When monoclinic In2AlGaAs4 (Pm) (m/n superlattice, m = 1, n = 1) is calculated with DFT-PBEsol, the atomic volume is 25.3 Å³/atom.

When orthorhombic AgCu3Ni2Sn2 (Pmm2) is calculated with DFT (r2SCAN), the density of states N(E) averaged over approximately EF ± 0.4 eV is 0.440 states/eV per atom.

We ran DFT-PBEsol on orthorhombic MnCoPt2Pd2Ni2 (Pmmm) (m/n superlattice, m = 1, n = 1) and found that its atomic volume is 13.1 Å³/atom.

We ran DFT (r2SCAN) on R-phase bismuth iron oxide (remark: not the ground state) and found that its largest on-site spin moment is 4.164 μ_B. As measured, it has an ordered moment of 3.75 μB (R3c, for Fe).

When monoclinic SnPbGe2P2As2 (Cm) (m/n superlattice, m = 2, n = 2) is calculated with DFT-PBEsol, the density of states N(E) averaged over approximately EF ± 0.4 eV is 0.334 states/eV per atom.

We ran PET-OMat-S (machine-learned potential) on monoclinic AlInN2 (Cm) and found that its atomic volume is 13.1 Å³/atom.

When orthorhombic PtPdSi2 (Pmc2_1) is calculated with DFT-PBE, the theoretical density is 9.753 g/cc, the mean NN distance is 2.446 Å, the lattice constant a is 3.558 Å, the b-axis lattice constant is 6.086 Å, the lattice constant c is 5.625 Å and the mean interatomic distance between palladium and its 10 nearest neighbouring atoms is 2.688 Å.

We ran MACE-MPA-0+D3(BJ) (machine-learned potential) on WMoSe2S2 (P-6m2) (2 + 2 superlattice) and found that its B0 is 54 GPa.